Calculated properties

amorphous Ga-Zn-O with Ga:Zn = 1:2, Zn atom (bonded to 4 O at 1.93 to 2.04 Å), defect-free quenched configuration #2 / LAK on r2SCAN geometries (remark: such values missed their lab check; a learned potential made the glass) / ⁶⁷Zn quadrupole coupling C_Q (eQV_zz/h): -10.9 MHz
underdense amorphous InGaZnO4 of density 5.24 g/cm³, Zn atom (with a share of the trapped electrons; neighbours O at 2.01, 2.02 and 2.03 Å; nearest metal Zn at 2.56 Å; 1.86 Å from the defect) at an O vacancy holding one H (charge -1; as H on metal; the missing O was bonded to 1 In and 2 Zn; nearest metals In at 1.7 Å, Zn at 1.8 Å, Zn at 1.9 Å, Zn at 2.5 Å and Zn at 3.2 Å) / HSE06 on r2SCAN geometries (remark: such values missed their lab check; a learned potential made the glass; metals trap two of the electrons, and in HSE06 such forms are almost never as stable as charge +1) / ⁶⁷Zn quadrupole coupling C_Q (eQV_zz/h): -10.8 MHz / ηQ: 0.84
amorphous In-Ga-Zn oxide (In:Ga:Zn = 1:3:6), Zn atom (bonded to 4 O; 3.80 Å from the defect) at an O vacancy holding one H (charge +1; as H on metal; the missing O was bonded to 1 In and 2 Zn; nearest metals Zn at 1.9 Å, In at 2.1 Å, Zn at 2.4 Å, Zn at 3.0 Å and Zn at 3.0 Å) / LAK on r2SCAN geometries (remark: such values missed their lab check; a learned potential made the glass) / ⁶⁷Zn quadrupole coupling C_Q (eQV_zz/h): 14.9 MHz
amorphous Ga-Zn oxide (Ga:Zn = 1:5), Zn atom (bonded to 4 O; 2.95 Å from the defect) at interstitial H (charge -1; as a hydroxyl; nearest metals Zn at 2.4 Å, Zn at 2.4 Å, Zn at 2.4 Å, Ga at 2.9 Å and Zn at 2.9 Å) / HSE06 on r2SCAN geometries (remark: such values missed their lab check; a learned potential made the glass; metals trap two of the electrons, and in HSE06 such forms are almost never as stable as charge +1) / ⁶⁷Zn quadrupole coupling C_Q (eQV_zz/h): 21.8 MHz
amorphous In-Ga-Zn-O (In:Ga:Zn = 1:1:4), Zn atom (bonded to 4 O; 3.96 Å from the defect) at an O vacancy (charge 0; the missing O was bonded to 4 Zn; nearest metals Zn at 1.7 Å, Zn at 1.9 Å, Zn at 1.9 Å, Zn at 3.0 Å and In at 3.4 Å) / r2SCAN (remark: such values missed their lab check; a learned potential made the glass) / ⁶⁷Zn quadrupole coupling C_Q (eQV_zz/h): 23.1 MHz / ηQ: 0.28
amorphous In-Zn-O with In:Zn = 1:2, Zn atom (bonded to 4 O at 1.90 to 2.05 Å), defect-free quenched configuration #1 / r2SCAN (remark: such values missed their lab check; a learned potential made the glass) / ⁶⁷Zn quadrupole coupling C_Q (eQV_zz/h): -27.8 MHz / ηQ: 0.76
amorphous In-Ga-Zn-O (In:Ga:Zn = 1:1:2), Zn atom (bonded to 5 O at 1.94 to 2.43 Å), defect-free quenched configuration #3 / r2SCAN (remark: such values missed their lab check; a learned potential made the glass) / ⁶⁷Zn quadrupole coupling C_Q (eQV_zz/h): -26.0 MHz / ηQ: 0.73
amorphous In-Ga-Zn-O (In:Ga:Zn = 5:1:3), Zn atom (bonded to 4 O at 1.94 to 2.24 Å), defect-free quenched configuration #4 / HSE06 on r2SCAN geometries (remark: such values missed their lab check; a learned potential made the glass) / ⁶⁷Zn quadrupole coupling C_Q (eQV_zz/h): 25.4 MHz
amorphous In-Zn-O with In:Zn = 1:3, Zn atom (bonded to 4 O; 2.72 Å from the defect) at an O vacancy (charge 0; the missing O was bonded to 2 In and 2 Zn; nearest metals Zn at 1.6 Å, In at 2.0 Å, Zn at 2.2 Å, In at 2.6 Å and Zn at 2.7 Å) / LAK on r2SCAN geometries (remark: such values missed their lab check; a learned potential made the glass; it may ionize in a larger cell) / ⁶⁷Zn quadrupole coupling C_Q (eQV_zz/h): -22.6 MHz
amorphous In-Ga-Zn-O (In:Ga:Zn = 5:1:6), Zn atom (bonded to 4 O at 1.95 to 2.10 Å), defect-free quenched configuration #2 / r2SCAN (remark: such values missed their lab check; a learned potential made the glass) / ⁶⁷Zn quadrupole coupling C_Q (eQV_zz/h): -21.5 MHz / ηQ: 0.25
amorphous In-Zn-O with In:Zn = 1:5, Zn atom (bonded to 4 O at 1.92 to 2.13 Å), defect-free quenched configuration #1 / HSE06 on r2SCAN geometries (remark: such values missed their lab check; a learned potential made the glass) / ⁶⁷Zn quadrupole coupling C_Q (eQV_zz/h): 30.7 MHz
amorphous Ga-Zn oxide (Ga:Zn = 1:1), Zn atom (bonded to 4 O; 3.70 Å from the defect) at an O vacancy holding one H (charge +1; as H on metal; the missing O was bonded to 2 Ga and 1 Zn; nearest metals Zn at 1.9 Å, Ga at 2.1 Å, Ga at 2.2 Å, Ga at 3.2 Å and Zn at 3.2 Å) / HSE06 on r2SCAN geometries (remark: such values missed their lab check; a learned potential made the glass) / ⁶⁷Zn quadrupole coupling C_Q (eQV_zz/h): 23.5 MHz
amorphous In-Ga-Zn oxide (In:Ga:Zn = 1:3:2), Zn atom (bonded to 4 O; 3.69 Å from the defect) at an O vacancy (charge 0; the missing O was bonded to 1 Ga and 3 Zn; nearest metals Zn at 1.4 Å, Ga at 1.6 Å, Zn at 2.0 Å, Zn at 2.0 Å and Ga at 3.1 Å) / LAK on r2SCAN geometries (remark: such values missed their lab check; a learned potential made the glass) / ⁶⁷Zn quadrupole coupling C_Q (eQV_zz/h): -19.8 MHz
amorphous In-Ga-Zn-O (In:Ga:Zn = 2:1:2), Zn atom (bonded to 4 O; 3.51 Å from the defect) at an O vacancy (charge 0; the missing O was bonded to 3 In; nearest metals In at 1.8 Å, In at 1.9 Å, In at 2.5 Å, In at 3.2 Å and Zn at 3.5 Å) / r2SCAN (remark: such values missed their lab check; a learned potential made the glass) / ⁶⁷Zn quadrupole coupling C_Q (eQV_zz/h): 16.6 MHz / ηQ: 0.42
amorphous In-Ga-Zn-O (In:Ga:Zn = 10:1:1), Zn atom (bonded to 5 O at 1.99 to 2.09 Å), defect-free quenched configuration #4 / HSE06 on r2SCAN geometries (remark: such values missed their lab check; a learned potential made the glass) / ⁶⁷Zn quadrupole coupling C_Q (eQV_zz/h): 20.3 MHz
amorphous In-Ga-Zn-O (In:Ga:Zn = 2:2:1), Zn atom (neighbours O at 1.94, 2.01, 2.06 and 2.13 Å; H at 1.91 Å; nearest metal Zn at 2.99 Å; 1.91 Å from the defect) at interstitial H (charge -1; as H on metal; nearest metals Zn at 1.9 Å, In at 1.9 Å, In at 2.1 Å, In at 3.2 Å and In at 3.3 Å) / LAK on r2SCAN geometries (remark: such values missed their lab check; a learned potential made the glass; usually not the lowest form at this charge; the sign means little, as η is near 1) / ⁶⁷Zn quadrupole coupling C_Q (eQV_zz/h): -18.6 MHz / ηQ: 0.96
amorphous In-Ga-Zn oxide (In:Ga:Zn = 3:1:2), Zn atom (bonded to 6 O at 1.98 to 2.34 Å), defect-free, quenched sample 5 / HSE06 on r2SCAN geometries (remark: such values missed their lab check; a learned potential made the glass) / ⁶⁷Zn quadrupole coupling C_Q (eQV_zz/h): 14.8 MHz